{"formula": "ordered Hf₀.₅Zr₀.₅O₂", "sg": "Pmmn", "xc": "PBE", "remark": "doubtful: it includes the strain energy of another functional's geometry", "ΔEf [eV/atom]": -3.48}
{"formula": "ordered Bi₂Se₀.₇₅S₀.₂₅", "sg": "P3m1", "xc": "PBE+D3(BJ)", "ΔEf [eV/atom]": -0.18}
{"formula": "yttrium scandium nitride YSc₂N₃", "sg": "C2/c", "xc": "PBEsol", "ΔEf [eV/atom]": -1.97}
{"formula": "In3P2As", "sg": "C222", "xc": "PBE+D3(BJ)", "remark": "doubtful: it includes the strain energy of another functional's geometry", "ΔEf [eV/atom]": -0.19}
{"formula": "Zn₃SeTe₂", "sg": "I-4m2", "xc": "LDA", "ΔEf [eV/atom]": -0.34}
{"formula": "defect chalcopyrite Ga₂CdTe₄", "sg": "I-4", "xc": "PBE", "ΔEf [eV/atom]": -0.38}
{"formula": "NaH₂AlCO₅", "sg": "Imma", "xc": "MACE-MPA-0 (machine-learned potential)", "ΔEf [eV/atom]": -2.01, "measured": "formation enthalpy = -1964 kJ/mol, or -2.0355 eV/atom (dawsonite, 298.15 K)"}
{"formula": "tantalum tungsten chromium carbide TaWCrC", "sg": "P-3m1", "case": "ordered P-3m1 structure with 17% unlike-atom pairs", "xc": "LDA", "ΔEf [eV/atom]": 0.06}
{"formula": "rocksalt MgSe", "xc": "r²SCAN+D3(BJ)", "ΔEf [eV/atom]": -1.50, "measured": "formation enthalpy = -272 kJ/mol (NaCl type (B1), 298 K)"}
{"formula": "magnesium zinc selenide MgZn₂Se₃", "sg": "P3m1", "xc": "PBE", "ΔEf [eV/atom]": -0.88}
{"formula": "ordered ZrS₁.₅Se₀.₅", "sg": "P3m1", "xc": "r2SCAN", "remark": "doubtful: it includes the strain energy of another functional's geometry", "ΔEf [eV/atom]": -1.75}
{"formula": "tin indium telluride SnIn₂Te₄", "case": "2D form", "xc": "r²SCAN+SOC", "remark": "doubtful: it includes the strain energy of another functional's geometry", "ΔEf [eV/atom]": -0.33}